formula  space group  system  theory  remark  result
the reaction Ir(cyclo[CH2CHCHCHCHCH])(EtCp)* → Ir(EtCp)* + cyclo[CH2CHCHCHCHCH]* on Ir(100)  -  -  harmonic transition-state theory on optB88-vdW//rev-vdW-DF2  the same calculation in rev-vdW-DF2 missed its lab check on barriers  log10 of the reverse rate constant in s⁻¹ at 300 °C, per site at unit coverages -5.7
InF3(01-12) slab  -  ligand transfer F* + GaCl3 → Cl* + GaFCl2, which hands Cl to a top In atom (originally bonded to 6 F), 1.17 nm² slab cell  r2SCAN+rVV10  -  interatomic Cl-In distance in the activated complex (bond made by the reaction) 2.38 angstrom; interatomic Ga-F distance in the activated complex (bond made by the reaction) 1.83 angstrom; Ga-Cl separation at the saddle point (bond broken in the reaction) 2.89 angstrom; F–In distance at the saddle point, shorter of two bonds broken by the reaction 2.14 angstrom; F–In distance at the saddle point, longer of two bonds broken by the reaction 3.94 angstrom; lower bound on the barrier's imaginary frequency along the reaction coordinate at the transition state 62 1/cm
Ru(cod)(CO)3 adsorbed on Ru(0001) precovered with 1.3 cod per nm²  -  1.59 nm² cell, cod: 1,5-cyclooctadiene  optB88-vdW//rev-vdW-DF2  the same calculation in rev-vdW-DF2 missed its lab check on clean surfaces; an adsorbed state may be short-lived  adsorbate binding energy (negative = attractive) -4.02 eV
AuAl2 (gold dialuminide)  Fm-3m  isolated 2.97 nm thick (110) slab, 14-atomic-layer-thick film  RPBE on rescaled r2SCAN geometries  this method missed its lab check on elements' work functions  work function 4.42 eV